Calculated properties

rVV10 predicts that Mg2RuFeO6 (R3, rhombohedral) (ordered, space group R3, 100% unlike pairs) (remark: doubtful: the result may owe much to the strain of another method's geometry) has a largest single-site spin moment (m_max) of 2.138 μB.
HSE12 predicts that Ti2ZrMoS8 (P2/m, monoclinic) (uniaxial strain ∥ [100]: -1.5%) has a largest single-site spin moment (m_max) of 1.531 μB.
HISS gives plutonium trihydride (P63/mmc, hexagonal) a largest single-site spin moment (m_max) of 4.097 μB.
PBEsol+SOC gives RhSeSO8 (Cm, monoclinic) a largest single-site spin moment (m_max) of 0.516 μB and a largest single-atom μ_orb (magnitude) of 0.009 μB.
r2SCAN meta-GGA gives TlNiAlF6 (P312, trigonal) a largest single-site spin moment (m_max) of 1.757 μB.
HSE06 hybrid DFT gives Mn2GeCl6 (C2/m, monoclinic) a largest single-site spin moment (m_max) of 4.574 μB.
DFT (PBEsol) gives Cu2NiSnO4 (P2/m, monoclinic) (spiral order, spins rotating in 90° steps) a largest single-site spin moment (m_max) of 1.490 μB and an energy relative to the FM-initialized state of -7.528 meV per Ni atom.
PBEsol+U predicts that Mg2MoInO6 (R3) (-1% biaxial strain in the (0001) plane) has a largest single-site spin moment (m_max) of 1.053 μB.
HSE06 hybrid DFT predicts that Tl2MnSnTe4 (I-42m, tetragonal) (-2% (001) biaxial strain) has a largest single-site spin moment (m_max) of 4.483 μB.
HSE06 hybrid DFT gives TiAlO3 (R3m, rhombohedral) a largest single-site spin moment (m_max) of 0.892 μB and a median energy of optical excitations of 9.183 eV.
DFT (PBEsol) predicts that Rb2NaFeH6 (P-3m1, trigonal) (remark: doubtful) has a largest single-site spin moment (m_max) of 1.101 μB.
HSE06 hybrid DFT predicts that paramontroseite VO2 (Pnma) has a largest single-site spin moment (m_max) of 0.816 μB.
HSE06 hybrid DFT predicts that Y2MnS4 (Cmc21, orthorhombic) (FM) has a largest single-site spin moment (m_max) of 4.465 μB.
r²SCAN+rVV10 predicts that BaFeS2O8 (P-3m1, trigonal) (+1.5% axial strain along [0001] at fixed cross-section) has a largest single-site spin moment (m_max) of 3.614 μB.
HSE06 hybrid DFT gives a freestanding sheet of plutonium tribromide a largest single-site spin moment (m_max) of 4.992 μB.
TASK gives LiCrS2 (P-3m1, trigonal) (at the lattice parameters of LiCrSe2) a largest single-site spin moment (m_max) of 3.107 μB. In experiments on unstrained LiCrS2 (P-3m1), the ordered moment is 2.26 μB (for Cr, powder neutron diffraction).